A neutral Ni-on-Cr antisite in Ag₂NiCr₂Se₆ in C2/m (33-atom cell) was studied in r2SCAN+rVV10, where its density of states N(E) averaged over approximately EF ± 0.4 eV equals 0.289 states/eV per atom, its spin polarization near the Fermi level equals -18.13 %, its net magnetic moment of the simulation cell (spin only) equals 1.805 μ_B and its maximum local spin moment equals 2.991 μ_B.

Zn incorporated on the Mg sublattice (next to 4 Ag and 4 Mg) in Mg₂LaAg in F4̄3m (1 in 16) was studied in DFT-r2SCAN, where its density of states N(E) averaged over approximately EF ± 0.4 eV equals 0.564 states/eV per atom.

PtAuAg2 in Pmm2 was studied in DFT-HSE06, where its density of states N(E) averaged over approximately EF ± 0.4 eV equals 0.264 states/eV per atom.

Cu₂CdAlTe₄ in Fmm2 was studied in DFT-r2SCAN, where its density of states N(E) averaged over approximately EF ± 0.4 eV equals 0.503 states/eV per atom.

Within DFT-r2SCAN, a neutral Co vacancy defect in CaCo₃B₂ in P6/mmm (36-atom cell) is found to have a density of states N(E) averaged over approximately EF ± 0.4 eV of 0.401 states/eV per atom.

Within optB88-vdW, Zr₅AlSn₂ in C2/c is found to have a density of states N(E) averaged over approximately EF ± 0.4 eV of 0.995 states/eV per atom.

Vanadium incorporated on the Mo sublattice (site 3 of 3) in Ta₆WMo₅ in C2/m (1 in 10) was studied in optPBE-vdW, where its density of states N(E) averaged over approximately EF ± 0.4 eV equals 0.813 states/eV per atom.

Within DFT-HSE06, a neutral Al-on-Hf antisite (14-fold site) in Hf₃Ru₄Al in R3̄m (32-atom cell) is found to have a density of states N(E) averaged over approximately EF ± 0.4 eV of 0.341 states/eV per atom.